DFT results

With PET-OMat-S+D3(BJ) (machine-learned potential), we obtain for Al₃NP₂ in P3m1 a volume of 16.7 Å³ per atom. With TM, we obtain for Ta₂WNb in F-43m a volume of 17.3 Å³ per atom. With HSE06 hybrid DFT, we obtain for LiCaZn4Ga2Al2 in C222 a formation energy of -0.16 eV per atom. Calculations on AuHg2BSe2S2 in Pmn21 with DFT (PBEsol) yield a mean electron effective mass of 0.21 electron masses. With r2SCAN meta-GGA, we obtain for GaAlPAs in R3m (uniaxially strained by -2% along [0001]) (remark: without LO-TO splitting) a highest zone-center phonon frequency of 445 cm⁻¹. With HSE12, we obtain for VRh3 in Pm-3m a theoretical band gap of 0.00 eV. With DFT (PBEsol), we obtain for CdZnGeO₄ in Imma an elastic Debye temperature of 452.0 K. With OFR2, we obtain for B₂Al₃As₅ in I-4m2 a volume of 18.9 Å³ per atom.